Calculated properties

formula, case, theory, remark, ²⁹Si A-tensor principal component of least magnitude [MHz], middle principal silicon-29 HFC value by magnitude [MHz], largest-magnitude principal component of A(²⁹Si) [MHz]
diamond cubic silicon, "Fe_{Si}, charge +1, spin 3/2, about Cs symmetry, nucleus: Si with 4 Si at 2.36 to 2.37 Å, 5.98 Å from the atom with the most spin, mean of 2 alike", HSE06, not fully relaxed; may be spin-contaminated; not a gapped ground state in this method; sensitive to the k-mesh; the isotropic part lacks core polarization, 1.72, 1.89, 4.59